Computed values

Calculations on the band of the antisymmetric N-H stretch of hydrogen-bonded NH2 bonded to Si (one mode per cell) at the reacting site after the step N-H* + HfCl4 → N-HfCl3* + HCl on amorphous Si3N4 with 4.3 NH2 and 4.3 NH per nm² (1.2 nm² cell) with DFT (PBEsol) (remark: one small patch, and a learned potential made the glass; the product may have lower forms) yield an average bond length for the stretching mode of 1.021 angstrom.
Calculations on a nearest-neighbor B_Al–B_Al pair in aluminum nitride (AlN) (charge +1, C1 symmetry, local vibrational mode: the 2nd highest of 2) with PBEsol at r²SCAN's lattice yield a harmonic wavenumber of 971 cm-1.